First-principles data

Na3Sr3Sb2Bi (P-62m, no. 189) was studied in GGA-PBEsol, where its conduction-band effective mass equals 0.09 m₀.
Within N12-SX, Sr2FeTaO6 (P4/mmm, no. 123) (+3% biaxial strain in the (001) plane) is found to have a net magnetic moment μ of 0.50 Bohr magnetons per atom.
AgCu2PSe4 (P-42m) was studied in HSE, where its calculated direct band gap equals 1.190 eV.
Within LDA, MnAsS4 (C2/m) (spins up-up-down) is found to have a largest atomic spin magnetic moment of 2.163 μ_B and an energy relative to the solution from a ferromagnetic initial guess of 46.27 meV per Mn atom.
YPd6Sb (P4/mmm, no. 123) (-2.4% uniaxial strain along [001]) was studied in GGA-PBEsol, where its average volume per atom equals 16.1 Å3/atom.
LaLu5IrTe2 (Amm2) was studied in r²SCAN, where its average volume per atom equals 26.2 Å3/atom.
Mn4Ru2Pd2CoNi3 (I4mm, no. 107) was studied in GGA-PBEsol, where its net magnetic moment μ equals 1.37 Bohr magnetons per atom.
Within EAM (force field), Ti3Mo2Al (P4/mmm, no. 123) (remark: doubtful: it relaxed to a cell whose proportions differ from the given one's by over 8%) is found to have a lowest ω_opt(Γ) (< 0 if imaginary) of 107.8 cm-1.
Within mBJ, SrCaSiO4 (Cmcm, no. 63) (remark: doubtful) is found to have a hole eff. mass (directional harmonic avg.) of 1.397 m₀.
Within HSEsol, Ti4NiAg (P4/mmm, no. 123) (+2% biaxial strain in the (110) plane) is found to have a near-Fermi-level density of states (DOS, window half-width ≈ 0.2 eV) of 0.512 states/eV per atom, a strain-induced change in total energy of 6.529 meV/atom and a mean in-plane stress (negative in compression) of 3.391 GPa.
Within r²SCAN, KAuPSe3 (C2/m, no. 12) is found to have an average volume per atom of 27.7 Å3/atom.
Within TM, Ga2Al2AsSb3 (C2, no. 5) (remark: doubtful: the cell isn't fully relaxed) is found to have a formation enthalpy of -0.12 eV/atom.
Li7TaO6 (R3, no. 146) was studied in DSH, where its optical absorption threshold at 10 per micron equals 8.033 eV, its R(589 nm) equals 6.828 %, its index of refraction at 589 nm equals 1.708, its extinction coefficient at 589 nm equals 0.000, its index of refraction at 193 nm equals 1.944 and its extinction coefficient at 193 nm equals 0.000.
Cs2PdNiH6 (P-3m1) was studied in r²SCAN, where its theoretical density equals 4.328 g cm⁻³, its mean nearest-neighbour distance equals 1.940 angstrom, its a equals 6.224 angstrom, its lattice constant c equals 4.998 angstrom and its ⟨d⟩ from the Cs site to its 18 NNs equals 3.480 angstrom.
Within PBEsol+DMFT, MnB2 (P6/mmm, no. 191) (-1.2% uniaxial strain along [0001]) is found to have a calculated energy gap of 0.00 eV. Experimentally, unstrained MnB2 (P6/mmm) has a band gap of 0 eV (a metal, no gap).
Hf2ZrSe4Te2 (P-3m1, no. 164) (+1.5% biaxial strain in the (0001) plane, other dimensions held) was studied in HSE03 (remark: doubtful: the smearing may have much effect on the result), where its calculated energy gap equals 0.19 eV.